First-principles data

With r²SCAN-D4//ωB97X-D3(BJ), we obtain for the gas-phase ion-pair formation e⁻ + TiCl(NMe2)2 → Ti(NMe2)2⁺ + Cl⁻ + e⁻ (remark: not checked against measurements) an E_th (thermochemical, 0 K) of 7.33 eV. With transition-state theory on r²SCAN+rVV10, we obtain for tetrakis(dimethylamido)zirconium adsorbed on a full inhibitor layer of bis(dimethylamino)dimethylsilane (bound by SiMe2(NMe2)2 → SiC4H12N* + C2H6N*; 1.3 per nm²), less one molecule per cell, on W (110), bare (1.48 nm² supercell, gas pressure 10 Pa) (remark: not checked against measurements; its electronic state is in doubt; with estimated vibrations) a log₁₀ of the equilibrium fractional surface coverage of the undissociated molecule at 250 °C, reactions excluded of 0.0.